[r2SCAN] CsPa(PO4)2 in P-3: NN P–O separation = 1.48 Å, NN Pa–O separation = 2.17 Å, NN Cs–O separation = 3.29 Å
[r2SCAN] Y₃IrS₂ in #139: NN Y–Ir separation = 2.69 Å, NN Y–S separation = 2.82 Å
[r2SCAN] Mg₇Zn₅ in #12: Zn–Zn nearest-neighbor distance = 2.59 Å, NN Mg–Zn separation = 2.70 Å
[r2SCAN] Ba2TiVS6 in P-3m1: NN V–S separation = 2.38 Å, NN Ti–S separation = 2.42 Å, NN Ba–S separation = 3.39 Å
[r2SCAN] ThNiPH in #129: NN Ni–P separation = 2.33 Å, NN Th–H separation = 2.44 Å
[r2SCAN] Sc₂TiPtN in #123: NN Ti–N separation = 2.01 Å, NN Sc–N separation = 2.19 Å, NN Sc–Pt separation = 2.97 Å
[r2SCAN+rVV10] Y₈IrGe₃Te₄ in #166: NN Y–Ir separation = 2.83 Å, NN Y–Ge separation = 2.88 Å, NN Y–Te separation = 3.14 Å
[r2SCAN+U] Fe15O16 in C2/m: NN Fe–O separation = 1.88 Å